Computed values

crystal, symmetry, method, remark, formation enthalpy [eV per atom]
orthorhombic NiZrTiSi₃, Amm2, r²SCAN, -, -0.5
tetragonal ZnInCaSi₂, I4̄m2, SCAN, doubtful: it includes the strain energy of another functional's geometry, -0.1
trigonal Au₇Si₂, P3̄m1, WC, doubtful: it includes the strain energy of another functional's geometry, 0.1
In2ZrCl6, R-3, rev-vdW-DF2, -, -1.6